CoAu5 in P4/mmm, (110) surface, 8.1 Å film / GGA-PBEsol (remark: doubtful) / spin polarization near EF -53.09 %
IrHgCl6 in C2, #5, 2D slab, 1L / r²SCAN+D3(BJ) / spin polarization near EF -92.76 % / maximum site-projected spin moment 0.591 μ_B